When wurtzite GaN with Mg on 16.7% of the cation sites and Zr on 16.7% of the cation sites ((0001) film at -2% biaxial strain, one quasi-random Ga32Mg8Zr8N48 cell, uniform polarization reversal through the layered hexagonal structure) is calculated with HSE06 on r2SCAN+rVV10 geometries (remark: not checked against measurements), the switching barrier is 444.3 meV per formula unit.
When Ge-doped GaP (F-43m, 7.7×10²⁰ cm⁻³, 3.12% of P sites substituted) (non-SOC calculation, ordered array of neutral impurities, host at its undoped r2SCAN lattice constants) is calculated with TASK on r2SCAN geometries (remark: not checked against measurements), the band velocity relative to the undoped band's (corrected for the array's band folding, at the Fermi surface) is 0.99, the spectral weight kept by the unfolded band (at the Fermi surface) is 73 %, the share of the band on Ge (at the Fermi surface) is 12 % and the share of the band on the replaced atom before doping (at the Fermi surface) is 2.3 %.
When an O atom (bonded to 3 In and 1 Zn; 2.51 Å from the defect) at an O vacancy with one H 2.9 Å away (charge -1; as H on metal; the missing O was bonded to 3 In and 1 Zn; the metals nearest to the vacant site are In at 1.9 Å, In at 2.1 Å, Zn at 2.2 Å, In at 2.2 Å and In at 3.6 Å) in In-Ga-Zn oxide (amorphous, 4:1:1 metal atomic ratio) is calculated with DFT (r2SCAN) (remark: not checked against measurements; a learned potential made the glass; it may ionize in a larger cell; metals trap two of the electrons, and in HSE06 such forms are almost never as stable as charge +1; without the cell's charged background, about 0.2 eV higher per unit of positive charge; with the core hole its sign may differ), the initial-state O 1s binding-energy shift (relative to its element's mean in the defect-free film) is 0.12 eV and the initial-state O 1s binding-energy shift (relative to the same atom without the defect) is 0.28 eV.
When the elementary step Ta(CH3)(NH)Cl2(ad) → Ta(NH)Cl2(ad) + CH3(ad) on ε-TaN(10-11) terminated by N atoms is calculated with RPBE//rev-vdW-DF2 (remark: the barrier may be far too high, as the path may not begin at the reactant's lowest pose; DFT didn't follow the whole path), the activation barrier from the adsorbed reactant is 0.88 eV.
We ran DD-RSH-CAM on Pd on the Al site in monoclinic ordered Sc0.125Al0.875N (Cm) (ordered compound, not a random alloy, Wyckoff site 2a, 4 × N at d_avg = 1.91 Å) and found that its emission width at 300 K (electron capture at charge 0) is 0.54 eV.
We ran DFT (r2SCAN) on the Mg–Sc complex (Mg_Hf–Sc_Hf) in monoclinic HfO2 (most stable configuration of each charge state) (remark: the supercell may bias an open shell's anisotropy; not checked against measurements) and found that its lowest principal value of the elastic dipole (positive if it expands the crystal) (charge 0) is -5.3 eV, its middle principal value of the elastic dipole (positive if it expands the crystal) (charge 0) is -0.5 eV and its highest principal value of the elastic dipole (positive if it expands the crystal) (charge 0) is 6.0 eV.
When Tc on Ti's site in rutile TiO2 (P42/mnm) (charge -1, spin 1, about D2h symmetry, nucleus: O with 2 Ti at 1.94 to 1.95 Å and 1 Tc at 2.00 Å, 2.0 Å from the atom with the most spin, mean of 2 alike) is calculated with DD-PBE0 on HSE06 geometries, the isotropic ¹⁷O hyperfine coupling a is 3.15 MHz, the axial ¹⁷O hyperfine coupling b (A∥ = a + 2b) is 1.88 MHz, the quadrupole coupling eQVzz/h of ¹⁷O is -2.34 MHz and the net spin on the atom (in its Voronoi cell) is 0.067 electrons.
We ran LAK on r2SCAN geometries on an O atom (bonded to 1 Ga and 2 Zn; 2.83 Å from the defect) at an O vacancy (charge +2; the missing O was bonded to 2 Ga and 1 Zn; nearest metals Zn at 1.9 Å, Ga at 1.9 Å, Ga at 3.0 Å, Zn at 3.3 Å and Ga at 3.5 Å) in amorphous gallium zinc oxide with an atomic Ga:Zn ratio of 2:1 (remark: such values missed their lab check; a learned potential made the glass) and found that its quadrupole coupling C_Q of ¹⁷O is 5.16 MHz.
When the etch step CH2F2(g) → CH2F (on 1 O) + F (on 1 W) (CH2F2 breaking its C-F bond) on clean (001)-oriented slab of monoclinic WO3 (1.08 nm^2 surface supercell) is calculated with transition-state theory on r2SCAN+rVV10 (remark: not checked against measurements), the log10 of the rate of crossing the barrier in s⁻¹ (from the gas at 1 Torr, per free site, 25 °C) is -12.5, the log10 of the rate of crossing the barrier in s⁻¹ (from the gas at 1 Torr, per free site, 250 °C) is -6.8, the log10 of the rate of crossing the barrier in s⁻¹ (from the gas at 1 Torr, per free site, 600 °C) is -3.6, the log10 of the rate constant of crossing the barrier in s⁻¹ (from the adsorbed state, 25 °C) is -11.2, the log10 of the rate constant of crossing the barrier in s⁻¹ (from the adsorbed state, 250 °C) is -1.4 and the log10 of the rate constant of crossing the barrier in s⁻¹ (from the adsorbed state, 600 °C) is 3.9.
We ran binary-encounter-Bethe (BEB) theory on G0W0 levels//ωB97X-D3(BJ) on gaseous Al(OiPr) (name: isopropoxoaluminium) (remark: this method missed its lab check) and found that its peak total electron-impact ionization cross section is 13.9 Å².
We ran r2SCAN with a full core hole on an O atom (neighbours Zn at 1.89 Å (which has 4 O), Zn at 1.99 Å (4 O), In at 2.08 Å (5 O)) in a-InGaZnO4 at a low density of 5.24 g/cm³ (quenched sample no. 6, free of defects, convolved with a 1 eV broadening function, energies calibrated on the observed peak of ZnO) (remark: not checked against measurements; a learned potential made the glass) and found that its peak cross-section of the O K-edge absorption (1st of 2 peaks) is 0.93 Mb and its peak cross-section of the O K-edge absorption (2nd of 2 peaks) is 0.57 Mb.
When the Si(OH)3-NHSiH3 cluster (model of Si3N4) at the intermediate of aqueous Si-N bond cleavage by HF (no further explicit waters, etchant at 1 mol/L, associative path; at this point: adduct) is calculated with ωB97M-V/SMD//B3LYP-D4, the Si-N Wiberg bond order (bond to the leaving group) is 0.40, the intrinsic atomic orbital charge on the central Si is 1.91 e, the intrinsic atomic orbital charge on the leaving N is -0.94 e and the Si-F Wiberg bond order (new bond) is 0.52.
We ran transition-state theory with Eckart tunneling on r2SCAN-D4//ωB97X-D3(BJ) on the gas-phase addition RuO4 + HF → RuO3(OH)F (remark: not checked against measurements; may be far slower at low pressure) and found that its log10 of the rate constant in cm³ molecule⁻¹ s⁻¹ (100 °C, high-pressure limit) is -24.5, its log10 of the rate constant in cm³ molecule⁻¹ s⁻¹ (200 °C, high-pressure limit) is -22.0, its log10 of the rate constant in cm³ molecule⁻¹ s⁻¹ (300 °C, high-pressure limit) is -20.3 and its log10 of the rate constant in cm³ molecule⁻¹ s⁻¹ (400 °C, high-pressure limit) is -19.1.
When an unsupported Ø 2.04 nm nanowire with [100] axial orientation, made of tetragonal MoSi2 (I4/mmm) (78-atom Mo26Si52 repeat unit, axial transport at 300 K) is calculated with PBEsol on rescaled r2SCAN geometries (remark: not checked against measurements; functionals differ widely on its moments; its moments gain little, and may vanish with more k-points), the ballistic conductance is 14.1 G₀, the ballistic conductance per cross-sectional area is 0.336 ×10¹⁵ S/m², the ratio to the bulk's ballistic conductance per area is 2.85 and the ratio to the bulk's conductivity (at the same constant relaxation time) is 1.27.
When a Ge vacancy near the interface of pseudomorphic Si on Si0.75Ge0.25(001) (2.1 Å deep in Si0.75Ge0.25, measured from interface 1, 4-fold coordinated by Si) is calculated with hybrid DFT (HSE06) (remark: one site in one model; this method missed its lab check), the isotropic Si-29 hyperfine coupling of the atom with the most spin (charge state -1) is -359.7 MHz.
When one impact of a neutral 50 eV Ar atom on isolated graphene monolayer (target at 0 K, bombarded at normal incidence, line of incidence 1.10 and 1.11 Å from two C atoms in the top surface plane, depth zero at the highest host atom, negative on the vacuum side) is calculated with r2SCAN molecular dynamics (remark: one trajectory, not a mean), the gain in potential energy (at 396.9 fs) is 21.37 eV.
When the reaction La-O + NH3 → La-NH2 + H-O of one molecule with one La-O bond in amorphous phase of La2O3 (mean from a sample of 3 typical bonds) is calculated with rev-vdW-DF2 on r2SCAN+rVV10 geometries (remark: the same calculation in r2SCAN+rVV10 missed its lab check on reaction energies; a learned potential made the glass; the search is unsure in glasses with a metal; at some sites the attacked bond doesn't fully break; at some sites it includes a lasting rearrangement of the glass), the reaction energy (from the free gas and the empty glass, negative if favourable) is 0.41 eV.
We ran r2SCAN+rVV10 on S on O's site near the interface of amorphous HfO2 on monolayer MoS2 (1.4 Å into the amorphous HfO2 from interface 2, at a site bonded to 4 Hf) (remark: one site in one model; includes a wider rearrangement of the stack; not converged with the cell's size; the same calculation in HSE06 missed its lab check) and found that its transition level above valence band of monolayer MoS2 (+2/0) is 1.05 eV.
We ran ωB97M-V//r2SCAN+rVV10 on the reaction Pb* + 2 F* + Ga(NMe2)3(g) → Pb vacancy + PbF(NMe2)(g) + GaF(NMe2)2(g) at a top Pb atom (originally bonded to 7 F) on β-PbF2(111) surface (1.35 nm^2 surface supercell) (remark: r2SCAN+rVV10 missed its lab check on which materials etch; may include a rearrangement of the surface; the vacancy's form may be peculiar to r2SCAN+rVV10) and found that its overall reaction energy per atom removed is 2.95 eV.
When the surface reaction Al(CH3)3(ads) → Al(CH3)2(ads) + CH3(ads) on Al/Ir-terminated IrAl(110) with preadsorbed Ir at a coverage of 15.6 nm⁻² (cell cross-section 1.02 nm^2) is calculated with RPBE//rev-vdW-DF2 (remark: an adsorbed state may be short-lived; no saddle, as the path falls straight to the products; a reactant or product has no intact minimum), the energy of the proposed path's top above the separately adsorbed products is 0.41 eV.
When the band of the O-H stretch of OH bonded to Si (one mode per cell) at the reacting site after the step O-SiMe3* + MoO2Cl2 → O-MoO2Cl* + SiMe3Cl (earlier: SiMe3(NMe2) binds at O-H and loses NMe2 as HNMe2) on α-cristobalite SiO2(101) slab bearing 4.9 single silanols (≡Si-OH) per square nanometer of surface (supercell cross-section 1.6 nm²) is calculated with r2SCAN+rVV10 (remark: such values missed their lab check in r2SCAN+rVV10; the product may have lower forms), the harmonic wavenumber is 3835 cm-1, the anharmonic wavenumber (Morse estimate) is 3650 cm-1 and the harmonic wavenumber with D in place of H is 2793 cm-1.
We ran hybrid DFT (HSE06) on Ru on the Al site in w-AlN (charge +2, spin 1/2, about Cs symmetry, nucleus: Ru with 4 N at 1.86 to 1.96 Å, part of the defect and with the most spin) (remark: transition-metal guests' couplings missed their lab check; the orbital term is left out, and may be large) and found that its principal ¹⁰¹Ru hyperfine value (smallest in size) is -2.97 MHz, its principal ¹⁰¹Ru hyperfine value (middle in size) is 73.3 MHz, its principal ¹⁰¹Ru hyperfine value (largest in size) is 100 MHz and its core-polarization part of the isotropic ¹⁰¹Ru hyperfine coupling is 19.2 MHz.
When a free-standing (10-11) nanofilm (thickness 0.43 nm) of hexagonal TaSi2 (P6222) (11 atomic planes thick, silicon outermost on each side, initially 0.67 Å from the silicon plane beneath) is calculated with DFT (r2SCAN) (remark: magnetic here, unlike the bulk, perhaps spuriously; functionals differ widely on its moments), the largest atomic magnetic moment is 0.32 μB, the lowest atomic magnetic moment (negative if opposed to the largest) is 0.00 μB and the net sum of the atomic magnetic moments (per 11-atom cell) is 0.48 μB.
When interstitial Co in zinc-blende GaAs (F-43m) (charge +1, spin 1, about Td symmetry, nucleus: Ga with 4 As at 2.45 to 2.47 Å, 4.71 Å from the atom with the most spin, mean of 12 alike) is calculated with hybrid DFT (HSE06) (remark: the isotropic part lacks core polarization), the principal ⁶⁹Ga hyperfine value (smallest in size) is 9.46 MHz, the principal ⁶⁹Ga hyperfine value (middle in size) is 9.69 MHz and the principal ⁶⁹Ga hyperfine value (largest in size) is 11.7 MHz.
We ran ωB97M-V/SMD//B3LYP-D4 on the Ge-Ge bond oxidation of GeH(OH)2-GeH3 (germanium cluster model) by H2O2 with HF in aqueous solution (3 additional explicit water molecules, 1 M preassociated etchant, stepwise oxidation) (remark: this method missed its lab check) and found that its Gibbs energy of the reactant complex relative to the separated reactants (25 °C) is 19.8 kJ/mol, its Gibbs energy of the first transition state relative to the separated reactants (Ge-O forms and H transfer, 25 °C) is 112.2 kJ/mol, its Gibbs energy of the first intermediate relative to the separated reactants (adduct, 25 °C) is 40.6 kJ/mol, its Gibbs energy of the second transition state relative to the separated reactants (Ge-F forms, 25 °C) is 88.6 kJ/mol, its Gibbs energy of the second intermediate relative to the separated reactants (adduct, 25 °C) is 72.9 kJ/mol and its Gibbs energy of the third transition state relative to the separated reactants (Ge-O forms, Ge-Ge breaks, O-O breaks and 2 H transfers, 25 °C) is 116.0 kJ/mol.
When one Mo adatom on strained Al(111) (εxx = εyy = +3%) is calculated with r2SCAN+rVV10 (remark: not checked against measurements; functionals disagree on its spin), the hopping diffusion barrier in the easiest direction is 0.289 eV and the barrier for exchange with a surface atom is 0.165 eV.
When an O atom (bonded to 2 In and 2 Ga; to 2 In and 1 Ga without the defect; 2.57 Å from the defect) at an O vacancy (charge 0; the missing O was bonded to 1 In and 3 Ga; nearest metals Ga at 1.6 Å, Ga at 1.7 Å, Ga at 2.3 Å, In at 2.7 Å and Ga at 3.2 Å) in amorphous In-Ga oxide (In:Ga = 1:2) is calculated with HSE06 on r2SCAN geometries (remark: such values missed their lab check; a learned potential made the glass), the quadrupole coupling C_Q of ¹⁷O is -3.03 MHz.
We ran r2SCAN+rVV10 on the reaction Si-H* + SiMe3(NHSiMe3) → Si-NHSiMe3* + SiHMe3 (ligand's swap with surface hydrogen) on H-terminated Si(100)-(2×1) with one H per dimer atom (slab area 1.18 nm² per cell) and found that its Si-N distance at the transition state (a bond that the reaction forms) is 1.87 Å, its Si-H distance at the transition state (a bond that the reaction forms) is 1.81 Å, its Si-H distance at the transition state (a bond that the reaction breaks) is 1.81 Å and its Si-N distance at the transition state (a bond that the reaction breaks) is 1.99 Å.
When N2O adsorbed on bare GaN(10-10) (coverage 1.01 per nm², intact) is calculated with HSE06-D3//r2SCAN+rVV10 (remark: not checked against measurements), the adsorption energy (negative if bound) is -1.21 eV.
When the C–vacancy complex (C_O–V_O) in α-Al2O3 (R-3c) (charge state -1, C1 symmetry) is calculated with PBEsol at r2SCAN's lattice, the mean distance from C to 4 Al neighbours (for the defect's C) is 1.881 Å.
When P substituting for Co at the coincidence interface of Si-terminated CoSi2(111) with N-terminated wurtzite AlN(000-1) (solute at its lowest-energy site, one per 1.10 nm², with AlN strained 0.7% and 0.7% to fit a 9:13 surface-cell match at 13.9° rotation) is calculated with DFT (r2SCAN) (remark: an idealized interface, with no sites tried inside the AlN), the shortest P-Si distance from the solute is 2.28 Å, the shortest P-N distance from the solute is 2.88 Å, the shortest P-Al distance from the solute is 3.08 Å, the Bader charge of the P solute is -1.46 e and the Voronoi volume of the P solute is 15.2 Å³.
When a C atom (bonded to O and Co, and to Ir of the surface; one of 2 alike) of intact adsorbed CoCp(CO)2 on Ir(111), with a quarter layer of O in fcc hollows (2×2) (coverage 0.98 per nm²) is calculated with RPBE ΔSCF on r2SCAN+rVV10 geometries (remark: its lab check passed, but had no case like this; at best metastable, as a reacted form is lower; a bond of the surface opens), the core-level C 1s binding energy (from the Fermi level, calibrated to one measured line) is 285.70 eV.